Simulation summary

CH3C(CH2)CH3_ads on molybdenum (111) by rev-vdW-DF2 (remark: this method missed its lab check on binding energies) → harmonic Gibbs free energy of adsorption at 10 Pa and 200 °C -0.13 eV, harmonic Gibbs free energy of adsorption at 10 Pa and 300 °C 0.14 eV, harmonic Gibbs free energy of adsorption at 10 Pa and 400 °C 0.40 eV